Calculated properties

[PBEsol] bismuth zinc oxyborate (#32): bulk modulus B_0 = 102 GPa
[LDA, Reuss's bound, as under hydrostatic pressure] otavite (CdCO3) (R-3c): bulk modulus B_0 = 109 GPa; vs observed: bulk modulus 97 GPa